Simulation summary

1. monoclinic TlSbAs4S2 (Pc): r2SCAN+rVV10 formation energy -0.18 eV/atom
2. trigonal LaSnSbO6 (P312): HSE calculated least direct gap 5.25 eV, density 6.17 g/cm³, energy above competing phases -14 meV/atom
3. orthorhombic NBrCl2 (Pmm2): r2SCAN+D4 magnetic moment 0.00 μB/atom
4. rhombohedral Pd3InPbSe2 (R-3m): r²SCAN formation energy -0.47 eV/atom
5. tetragonal TiBeH (P4/nmm): r²SCAN formation energy -0.24 eV/atom
6. Ti3In4 (P4/mbm): GGA-PBEsol formation energy -0.08 eV/atom
7. orthorhombic NaZnInCl4 (Pnma): r2SCAN+rVV10 volume 25.8 Å³/atom
8. α-cadmium indium selenide: a calculation of effective masses (r2SCAN on HSE06+D3's structure, without spin-orbit coupling) mean hole mass 0.93 mₑ, density-of-states mass of the electrons 0.16 mₑ, electron mass in the lightest direction 0.16 mₑ, electron mass in the heaviest direction 0.17 mₑ, electrons' distance to the next band at their edge 1.33 eV, density-of-states mass of the holes 3.60 mₑ [lab value: electron mass 0.15 m_e (α, 300 K, thermoelectric power)]
9. cubic ZrCu2Zn (Fm-3m): r²SCAN density 8.06 g/cm³, energy above competing phases -8 meV/atom, cohesive energy 3.99 eV/atom, states at Fermi level 0.31 per eV per atom
10. rhombohedral calcium imide (R3m), gap: G0W0: the Bethe-Salpeter equation (on r2SCAN's bands) binding energy of the lowest singlet exciton by the Bethe-Salpeter equation 0.352 eV, separation of the first bright exciton from the lowest singlet 1 meV, total oscillator strength of the first bright exciton 2.58 per nm³, best-polarised oscillator strength of the first bright exciton 3.9 per nm³, height of the lowest singlet exciton above the lowest triplet 55.9 meV
11. orthorhombic molybdenum dioxide (Pbcn): r²SCAN share of sunlight that a flat surface absorbs 62 %, transmittance of daylight through a film 200 nm thick 0.0 %
12. Th2AsN2 (I4/mmm): GGA-PBE formation energy -1.47 eV/atom
13. KI3Cl2 (P21/m): r2SCAN with spin-orbit coupling band gap with spin-orbit coupling in r2SCAN 1.87 eV
14. CuZnTlP4 (I-4m2): r2SCAN+rVV10 density 5.59 g/cm³, energy above competing phases 133 meV/atom, cohesive energy 3.27 eV/atom, states at Fermi level 0.27 per eV per atom
15. Bi3SBr3 (C2/m): r2SCAN+rVV10 hole mass in the heaviest direction 5.68 mₑ, holes' distance to the next band at their edge 0.03 eV, electrons' least distance to the next band, among the states near their edge 0.62 eV, holes' least distance to the next band, among the states near their edge 0.00 eV
16. hexagonal IrPt2B3 (P63/mmc): r²SCAN magnetic moment 0.00 μB/atom
17. LiPtH (R-3m): r²SCAN volume 10.2 Å³/atom
18. tetragonal Cd3ZnGe4O12 (I41/a): r²SCAN magnetic moment 0.00 μB/atom
19. monoclinic RbGeS2 (C2/m): r2SCAN+rVV10 formation energy -0.89 eV/atom
20. zinc-blende GaN (F-43m): an optimally tuned hybrid with spin-orbit coupling calculated band gap 3.26 eV [lab value: band gap 3.23 eV (cubic, 300 K)]
21. rhombohedral Na4Te3 (R-3m): r2SCAN+rVV10 formation energy -0.93 eV/atom
22. NaSc4Se5 (R-3m): r2SCAN+rVV10 share of sunlight that a flat surface absorbs 62 %, plasmonic quality −ε1/ε2 at 633 nm 0.00, reflectance at 633 nm 15 %, transmittance of daylight through a film 200 nm thick 4 %, contrast of the reflectance between polarisations at 633 nm 6 points
23. Mg2Pt (Fm-3m): r²SCAN magnetic moment 0.00 μB/atom
24. rhombohedral CsHgScI6 (R3): r2SCAN+rVV10 density-of-states mass of the electrons 2.04 mₑ, electron mass in the lightest direction 1.48 mₑ, electron mass in the heaviest direction 14.51 mₑ, electrons' distance to the next band at their edge 1.01 eV, density-of-states mass of the holes 3.17 mₑ, hole mass in the lightest direction 2.04 mₑ